zinc blende GaAs [No. 216], Pt interstitial defect, charge +1, spin 1/2, about C1 symmetry, nucleus: As with 1 Pt at 2.36 Å and 3 Ga at 2.44 to 2.75 Å, with the most spin
functional: PBEsol on HSE06 geometries
remark: the isotropic part lacks core polarization; in a test radical the isotropic part was over 25% off the all-electron value
isotropic hyperfine coupling to arsenic-75: 22.8 MHz
axial hyperfine interaction parameter b for ⁷⁵As (where A∥ = a + 2b): 101 MHz